Computed values

Q: What does DFT-r2SCAN give for Pt3Pd5Ge8 (Pm)?
A: The mean density of states in a window of roughly ±0.4 eV centred on E_F is 0.284 states/eV per atom.

Task: estimate the DFT-PBEsol result for WMoIrO9 (P4mm) (remark: doubtful: the average over energy may be far from the value at the Fermi level itself, and can even change the other way).
Answer: mean density of states in a window of roughly ±0.4 eV centred on E_F 0.300 states/eV per atom

Task: estimate the DFT-PBEsol result for TiMn2 (P63/mmc) (-1% biaxial strain in the (0001) plane).
Answer: mean density of states in a window of roughly ±0.4 eV centred on E_F 1.298 states/eV per atom

Q: What does MS2 give for Mg10AlAs (Amm2) (under uniaxial strain of -1.2% in the [010] direction)?
A: The mean density of states in a window of roughly ±0.4 eV centred on E_F is 0.373 states/eV per atom.